crystal; case; theory; remark; Bader effective charge of the Ta being attacked [e]; Bader effective charge of the departing N atom [e]
amorphous Ta3N5; reaction Ta-N + HBr → Ta-Br + H-N of one molecule with one Ta-N bond, at one 2.18 Å bond picked as typical, with the attacked Ta bonded to 6 N, and the leaving N to 3 Ta at angles of 92° and 95° to the bond, before the molecule comes; r²SCAN+rVV10; a learned potential made the glass; 2.54; -1.46